gas-phase silylation reaction Sn(N(CH3)2)4 + SiH4 → Sn(N(CH3)2)3(SiH3) + HN(CH3)2 by ωB97M-V//ωB97X-D3(BJ) (remark: not checked against measurements) => enthalpy of the singlet transition state relative to the separated reactants at 298 K 112.3 kJ mol⁻¹
gas-phase formation of SiH4 and BH2F from SiH3F and BH3 via ligand exchange by PW6B95-D3(BJ)//ωB97X-D3(BJ) (remark: not checked against measurements) => enthalpy of the singlet transition state relative to the separated reactants at 298 K 34.4 kJ mol⁻¹
the gas-phase ligand exchange SnCl2 + SiH2I2 → SnClI + SiH2ClI by r²SCAN-D4//ωB97X-D3(BJ) (remark: not checked against measurements) => enthalpy of the singlet transition state relative to the separated reactants at 298 K 28.5 kJ mol⁻¹
gas-phase abstraction Ru(MeCp)2 + H → Ru(cyclo[C(CH2)CHCHCHCH])(MeCp) + H2 by ωB97M-V//ωB97X-D3(BJ) (remark: this method missed its lab check on activation energies) => enthalpy of the doublet transition state relative to the separated reactants at 298 K 33.0 kJ mol⁻¹
protolytic elimination of HCl from WO(OH)3Cl + H2O to form WO(OH)4 in the gas phase by ωB97M-V//ωB97X-D3(BJ) (remark: this method missed its lab check on activation energies; the saddle lies below the separated products) => enthalpy of the singlet transition state relative to the separated reactants at 298 K 1.6 kJ mol⁻¹
gas-phase ligand exchange Sb(N(CH3)2)3 + Si2H6 → SbH(N(CH3)2)2 + CH3N(CH3)SiH2SiH3 by PBE0-D3(BJ)//ωB97X-D3(BJ) (remark: not checked against measurements) => enthalpy of the singlet transition state relative to the separated reactants at 298 K 41.6 kJ mol⁻¹
protolytic elimination of CH3OH from Si(OCH3)2(OH)2 + H2O to form Si(OCH3)(OH)3 in the gas phase by r²SCAN-D4//ωB97X-D3(BJ) (remark: the same calculation in ωB97M-V missed its lab check on activation energies) => enthalpy of the singlet transition state relative to the separated reactants at 298 K 64.2 kJ mol⁻¹
the gas-phase protolysis AlCl2F + HCl → AlCl3 + HF by PBE0-D3(BJ)//ωB97X-D3(BJ) (remark: the same calculation in ωB97M-V missed its lab check on activation energies; the saddle lies below the separated products) => enthalpy of the singlet transition state relative to the separated reactants at 298 K -27.7 kJ mol⁻¹
the gas-phase protolysis SiCl(CH3)2(N(CH3)2) + HCl → SiCl2(CH3)(N(CH3)2) + CH4 by PBE0-D3(BJ)//ωB97X-D3(BJ) (remark: the same calculation in ωB97M-V missed its lab check on activation energies) => enthalpy of the singlet transition state relative to the separated reactants at 298 K 139.1 kJ mol⁻¹
the gas-phase ligand exchange Ti(CH3)Cl3 + SiH2Cl2 → TiHCl3 + SiHCl2CH3 by PW6B95-D3(BJ)//ωB97X-D3(BJ) (remark: not checked against measurements) => enthalpy of the singlet transition state relative to the separated reactants at 298 K 87.1 kJ mol⁻¹
protolytic elimination of HCl from ZrCl3F + HF to form ZrCl2F2 in the gas phase by PW6B95-D3(BJ)//ωB97X-D3(BJ) (remark: the same calculation in ωB97M-V missed its lab check on activation energies) => enthalpy of the singlet transition state relative to the separated reactants at 298 K -0.7 kJ mol⁻¹
bimolecular oxidative-addition reaction between RuCl2(CO)2(g) and SiH2Cl2(g) producing Ru(SiH2Cl)Cl3(CO)2(g) by r²SCAN-D4//ωB97X-D3(BJ) (ωB97X-V for some structures) (remark: the same calculation in ωB97M-V missed its lab check on activation energies; the saddle lies below the product; a lower saddle may exist) => transition-state enthalpy relative to the separated reactants at 298 K for the triplet pathway 144.1 kJ mol⁻¹
bimolecular oxidative-addition reaction between Pt(CH2CHCH2)2(g) and GeH4(g) producing PtH(CH2CHCH2)2(GeH3)(g) by r²SCAN-D4//ωB97X-D3(BJ) (remark: the same calculation in ωB97M-V missed its lab check on activation energies) => enthalpy of the singlet transition state relative to the separated reactants at 298 K 29.1 kJ mol⁻¹
gas-phase ligand exchange TiHCpCl2 + SiH4 → TiH2CpCl + SiH3Cl by ωB97M-V//ωB97X-D3(BJ) (remark: not checked against measurements; the saddle lies below the separated products) => enthalpy of the singlet transition state relative to the separated reactants at 298 K 89.8 kJ mol⁻¹
gas-phase abstraction Al(CH3CH(CH3)O)(CH3)2 + F → Al(CH3CH(CH3)O)(CH2)(CH3) + HF by PW6B95-D3(BJ)//ωB97X-D3(BJ) (remark: the same calculation in ωB97M-V missed its lab check on activation energies; the saddle lies below the separated products) => enthalpy of the doublet transition state relative to the separated reactants at 298 K -178.6 kJ mol⁻¹
gas-phase protolysis MgCp2 + HI → MgCpI + CpH by PW6B95-D3(BJ)//ωB97X-D3(BJ) (remark: the same calculation in ωB97M-V missed its lab check on activation energies) => enthalpy of the singlet transition state relative to the separated reactants at 298 K 25.5 kJ mol⁻¹
the gas-phase protolysis WO2(NH2)Cl + NH3 → WO2(NH2)2 + HCl by r²SCAN-D4//ωB97X-D3(BJ) (remark: the same calculation in ωB97M-V missed its lab check on activation energies; the saddle lies below the separated products) => enthalpy of the singlet transition state relative to the separated reactants at 298 K 44.6 kJ mol⁻¹
gas-phase reaction between Sn(CH3)4 and GeH2 yielding the insertion product Sn(GeH2CH3)(CH3)3 by CCSD(T)//ωB97X-D3(BJ) (remark: the same calculation in ωB97M-V missed its lab check on activation energies; its basis overbinds saddles with such heavy atoms, so the barrier is probably too low) => enthalpy of the singlet transition state relative to the separated reactants at 298 K 1.8 kJ mol⁻¹
protolytic elimination of HBr from W(OH)2Br3 + H2O to form W(OH)3Br2 in the gas phase by r²SCAN-D4//ωB97X-D3(BJ) (remark: the same calculation in ωB97M-V missed its lab check on activation energies; the saddle lies below the separated products; strong spin-orbit coupling is left out) => enthalpy of the doublet transition state relative to the separated reactants at 298 K -0.8 kJ mol⁻¹
gas-phase oxygen transfer WCp2 + N2O → WOCp2 + N2 by PW6B95-D3(BJ)//ωB97X-D3(BJ) (remark: the same calculation in ωB97M-V missed its lab check on activation energies; spin-contaminated; strong spin-orbit coupling is left out; a far lower saddle may exist) => enthalpy of the singlet transition state relative to the separated reactants at 298 K 36.4 kJ mol⁻¹
protolytic elimination of C2H6 from Al(C2H5)3 + CH3SH to form Al(C2H5)2(CH3S) in the gas phase by PW6B95-D3(BJ)//ωB97X-D3(BJ) (remark: the same calculation in ωB97M-V missed its lab check on activation energies) => enthalpy of the singlet transition state relative to the separated reactants at 298 K -0.4 kJ mol⁻¹
gas-phase oxidative addition of CH3OH at Rh(hfac)(CO) to form RhH(CH3O)(hfac)(CO), hfac: hexafluoroacetylacetonate by PW6B95-D3(BJ)//ωB97X-D3(BJ) (remark: the same calculation in ωB97M-V missed its lab check on activation energies) => enthalpy of the singlet transition state relative to the separated reactants at 298 K 14.9 kJ mol⁻¹
CpMo(CO)2(allyl)(g) + SiCl4(g) → CpMoCl(CO)2(g) + SiCl3CH2CHCH2(g) by r²SCAN-D4//ωB97X-D3(BJ) (remark: not checked against measurements; part of the path wasn't followed, so the barrier may be higher) => enthalpy of the singlet transition state relative to the separated reactants at 298 K 164.5 kJ mol⁻¹
gas-phase protolysis WH2Cp2 + CH3CH2OH → WH(CH3CH2O)Cp2 + H2 by PW6B95-D3(BJ)//ωB97X-D3(BJ) (remark: the same calculation in ωB97M-V missed its lab check on activation energies) => enthalpy of the singlet transition state relative to the separated reactants at 298 K 220.4 kJ mol⁻¹